First-principles data

Compound; Space group; System; Theory; Result
RuCo₂NiSi₈; R3m; -2% uniaxial deformation along [11̄00]; DFT-PBE; "c 38.76 angstrom; density 5.181 g/cm³; average nearest-neighbor distance ⟨d_NN⟩ 2.310 angstrom; minimum first-shell coordination distance d_min of Ni 2.326 angstrom; longest Ni bond length in the first coordination shell 2.380 angstrom; avg. transverse strain ε_T 0.748 %"
Co₂NiSi₆; I4/mmm; +2% biaxial strain parallel to (100); DFT-PBE; "c 16.45 angstrom; density 4.814 g/cm³; average nearest-neighbor distance ⟨d_NN⟩ 2.324 angstrom; minimum first-shell coordination distance d_min of Ni 2.356 angstrom; longest Ni bond length in the first coordination shell 2.377 angstrom; strain perpendicular to the (100) plane -1.651 %"